| Compound | Space group | Case | Theory | Volume [Å3/atom] |
|---|---|---|---|---|
| Ba$_3$LiMg$_4$ | P4/mmm, tetragonal | - | r²SCAN | 37 |
| C14H16Sb2S6 | P-1 | at 4 GPa | PET-OMat-S+D3(BJ) (machine-learned potential) | 10 |
| Sc2NiCu2 | I4/mmm | - | r²SCAN | 15 |
| Cl$_4$Cu$_2$Mg | Aem2, orthorhombic | at 2 GPa | PBEsol | 20 |